First-principles data

With RPBE at r²SCAN's lattice, we obtain for C on Si's site next to a vacancy of Si in 3C-SiC (F-43m) (3C polytype, charge -1, Cs symmetry, local vibrational mode: the 3rd highest of 3, mostly of atoms other than the defect's C, in a phonon gap) (remark: its lab check passed, but had no case like this) a harmonic wavenumber of 675 cm-1.
Calculations on the reaction B-N + CH3OH → B-OCH3 + H-N of one molecule with one B-N bond in amorphous SiBCN with 8% H (modelled as Si28B24N54C8H10) (at one 1.44 Å bond picked as typical, with the attacked B bonded to 2 N and 1 C, and the leaving N to 2 B and 1 Si at angles of 117° and 121° to the bond, at the transition state) with r²SCAN+rVV10 (remark: the glass is a bond-switching model; the attacked bond doesn't fully break) yield a Bader charge of the attacked B of 2.22 e, a Bader charge of the leaving N of -2.15 e, a Bader charge of the molecule's O of -1.30 e and a Bader charge of the transferred H of 0.54 e.
Calculations on SiH3CH3(ads) → SiH2CH3(ads) + H(ads) on Si-terminated CoSi2(111), CH3-precovered at 5.4 nm⁻² (1.12 nm² cell) with rev-vdW-DF2 (remark: this method missed its lab check on clean surfaces' barriers; the surface itself rearranges; DFT didn't follow the whole path; it binds differently on the clean surface) yield an energy of the transition state less that on the clean surface, both relative to the gas of 0.05 eV.
Calculations on a Ga atom (bonded to 4 O; 3.99 Å from the defect) at interstitial H (charge +1; as a hydroxyl; nearest metals Zn at 2.3 Å, Zn at 2.4 Å, Ga at 2.4 Å, Ga at 2.5 Å and In at 3.0 Å) in amorphous In-Ga-Zn oxide (In:Ga:Zn = 2:3:1) with r2SCAN (remark: such values missed their lab check; a learned potential made the glass) yield a quadrupole coupling C_Q of ⁷¹Ga of -11.9 MHz and a field-gradient asymmetry η of 0.69.
Calculations on the sulfur-silicon pair (S_N–Si_B) in c-BN (charge 0, atom: S with 3 B at 1.78 to 1.79 Å and 1 Si at 2.12 Å, part of the defect) with r2SCAN yield a Bader charge of S (ground state) of -1.43 e.
Calculations on a PtSSe (S-Pt-Se from the bottom) on ZrS2 bilayer sliding from AbC AcB to AbC BaC stacking (sites lettered from the bottom, anions in capitals, strained to a common lattice) with r²SCAN+rVV10 (remark: not checked against measurements) yield an interlayer binding energy (in AbC AcB stacking) of 18.05 meV/Å², a sliding barrier (out of AbC AcB stacking) of 20.82 meV per unit cell, a sliding barrier per area (out of AbC AcB stacking) of 1.815 meV/Å², a sliding barrier (out of AbC BaC stacking) of 11.11 meV per unit cell and a peak interlayer shear stress (out of AbC AcB stacking) of 391 MPa.
Calculations on a C atom (bonded to H and 2 C; one of 3 alike) of intact adsorbed pyridine on fluorinated wurtzite ZnO(10-10) (F coverage 11.9 nm⁻²) (coverage 0.75 per nm²) with r²SCAN ΔSCF on r²SCAN+rVV10 geometries (remark: its lab check passed, but had no case like this; the surface is metastable, as it has a lower form; a bond of the surface opens) yield a core-level C 1s binding energy (from the vacuum level of the adsorbate-free surface, calibrated to one measured line) of 291.76 eV.
Calculations on diffusion of the B interstitial or interstitialcy along the Σ3 (112)[1-10] symmetric tilt grain boundary in diamond-cubic Si (charge 0) with PBEsol (remark: not checked against measurements; a filled level lies in the conduction band, so the defect's own charge may not be the cell's) yield a migration barrier in the easiest direction minus the bulk's of 0.47 eV and a migration barrier in the easiest direction minus the bulk's, plus the segregation energy of -0.29 eV.